Simulation summary

perturbation theory (r2SCAN) gives monoclinic Si<sub>2</sub>TeS (space group P2<sub>1</sub>) (temperature: 900, bands: hse06, carriers: holes, doping: 19) an electronic relative permittivity ε<sub>el</sub> provided to AMSET of 8.6.
full matrix elements in PBEsol, on HSE06's bands predicts that LiTaRhIn (space group F-43m) (carriers: holes) has a μ<sub>h</sub> from full matrix elements of 260 cm²/(V s).
DFT (r2SCAN) predicts that NaMo3N4 (space group R3m) has a logarithmic average phonon frequency ω<sub>log</sub> in r2SCAN of 37.2 meV, an intrinsic London penetration depth calculated with r²SCAN of 87 nm, a clean-limit coherence length (r2SCAN) of 68 nm, a superconducting gap variation over the Fermi surface (r2SCAN) of 67 % and a r2SCAN product λ⟨ω²⟩ of EPC constant and mean square phonon frequency of 1127 meV².
DFT (r2SCAN) gives monoclinic Rb<sub>2</sub>InAlSn<sub>4</sub> (space group P2<sub>1</sub>) a modulus of rigidity (G) of 26 GPa and a Young's modulus (Y) of 63 GPa.
DFT (PBEsol) gives Sc5Cu12Al12 (space group I-43m) a mean atomic volume of 14 Å³ per atom.
DFT (r2SCAN) gives monoclinic Bi<sub>3</sub>S<sub>4</sub>Cl (space group P2<sub>1</sub>/m) a theoretical smallest direct band-gap energy E<sub>g</sub>,dir of 1.74 eV.
DFT (PBEsol) predicts that BaTc2B2 (space group I4/mmm) has a magnetization M of 0.0 μ_B/atom.
DFT (r2SCAN) gives hexagonal HfTiN<sub>2</sub> (space group P6<sub>3</sub>/mmc) a mean atomic volume of 11 Å³ per atom.
r2SCAN+rVV10 predicts that monoclinic Sr(NH<sub>3</sub>)<sub>2</sub>Te (space group C2/c) has a K<sub>0</sub> of 19 GPa.
r2SCAN+rVV10 gives monoclinic SiOF<sub>6</sub> (space group Cm) a modulus of rigidity (G) of 6 GPa and a Young's modulus (Y) of 15 GPa.
r2SCAN+rVV10 gives orthorhombic AlVS<sub>4</sub> (space group I222) an enthalpy of formation of -0.9 eV/atom.
DFT (r2SCAN) predicts that orthorhombic PmCu<sub>2</sub>BS<sub>4</sub>(100) (space group Ama2) has a specific surface energy of 0.5 J m-2.
r2SCAN+rVV10 predicts that monoclinic In<sub>2</sub>Al<sub>3</sub>Sb<sub>5</sub> (space group C2) has an enthalpy of formation of -0.2 eV/atom.
hybrid DFT (HSE06) gives orthorhombic Ba<sub>2</sub>Ta<sub>2</sub>O<sub>7</sub> (space group Cmcm) a theoretical band gap of 4.5 eV.
DFT (r2SCAN) gives orthorhombic SrRuO<sub>3</sub> a ρ of 6.48 g/cm3, an energy above the lowest-energy combination of other phases of -19 meV atom⁻¹, a cohesive energy (E<sub>coh</sub>) of 5.37 eV/atom and a DOS at the Fermi level of 0.24 per eV per atom. Experimentally, SrRuO3 (Pnma) has a density of 6.484 g/cm³ (orthorhombic).
DFT (PBEsol) gives tetragonal LiZrSe<sub>2</sub> (space group I4<sub>1</sub>/amd) a modulus of rigidity (G) of 43 GPa and a Young's modulus (Y) of 109 GPa.
r2SCAN's bands fitted to HSE06's (with spin-orbit coupling) predicts that monoclinic Ag<sub>2</sub>AuGe<sub>2</sub>Si<sub>3</sub>P<sub>6</sub> (space group Cm) has an electronic band gap used (HSE06 hybrid functional, spin-orbit effects included) of 0.78 eV.
HSE06 with spin-orbit coupling where it matters, averaged at 300 K gives NaH (space group Fm-3m) an average hole effective mass (HSE06) of 1.43 m_e.
DFT (r2SCAN) predicts that the (10-2) surface of CdBe5Se6 (space group P21) has a specific surface energy of 0.4 J m-2.
r2SCAN+U with independent particles and r2SCAN+U's gap, at long wavelengths predicts that orthorhombic YCuO<sub>3</sub> (space group Pnma) has a long-wavelength birefringence in the independent-particle approximation of 0.492 and an independent-particle refractive index in the long-wavelength limit of 3.05.
HSE06+D3 predicts that ZrTaN3 (space group R-3) has an enthalpy of formation of -1.4 eV/atom.
HSE06 with independent particles predicts that orthorhombic PbBi<sub>2</sub>S<sub>4</sub> (space group Pnma) (wavelength: 193) has a HSE06 absorption coefficient at 193 nm of 145.41 per μm and an electronic contribution to the relative permittivity from HSE06 bands at the independent-particle level of 11.93.
DFT (r2SCAN) predicts that coesite (SiO2) (space group C2/c) has a ρ of 2.90 g/cm3, an energy above the lowest-energy combination of other phases of 14 meV atom⁻¹ and a cohesive energy (E<sub>coh</sub>) of 6.46 eV/atom. In the lab, it shows a density of 2270 kg/m³ (α tridymite) and a cohesive energy of 1853.9 kJ/mol (coesite, 298 K, enthalpy of atomisation from thermochemical data).
DFT (r2SCAN) predicts that cubic In<sub>3</sub>SnO<sub>6</sub> (space group Ia-3) has a mean atomic volume of 13 Å³ per atom.
DFT (r2SCAN) predicts that orthorhombic Na<sub>3</sub>Ag<sub>2</sub>AuS<sub>3</sub> (space group Cmcm) has an enthalpy of formation of -0.7 eV/atom.
hybrid DFT (HSE06) predicts that tetragonal YBi<sub>2</sub>O<sub>3</sub>Cl<sub>3</sub> (space group P4/nmm) has a mean atomic volume of 19 Å³ per atom.
DFT (r2SCAN) gives cubic Ca<sub>4</sub>BiSb<sub>3</sub> (space group Pm-3m) an absolute reflectance anisotropy between polarizations at 633 nm of 0 points and a red-green coordinate a* minus yellow-blue coordinate b* of 21.
DD-r2SCANH with spin-orbit coupling predicts that Zn5(CN2)4(OH)F (space group Imm2) has a theoretical band gap of 5.6 eV.
DFT (r2SCAN) predicts that monoclinic HfZr<sub>2</sub>Ta<sub>2</sub>O<sub>11</sub> (space group C2) has a modulus of rigidity (G) of 42 GPa and a Young's modulus (Y) of 117 GPa.
DFT (r2SCAN) predicts that tetragonal HgGa<sub>2</sub>SiSb<sub>4</sub> (space group I-42m) has a magnetization M of 0.0 μ_B/atom.
r2SCAN+rVV10 predicts that rhombohedral InGaTe<sub>2</sub> (space group R3m) (temperature: 300) has a c-axis lattice thermal conductivity at room temperature from the Boltzmann transport equation with r2SCAN of 1.29 W/m·K.
r2SCAN+U predicts that monoclinic Li<sub>11</sub>NiV<sub>3</sub>O<sub>10</sub>F<sub>5</sub> (space group C2) has a theoretical band gap of 1.3 eV.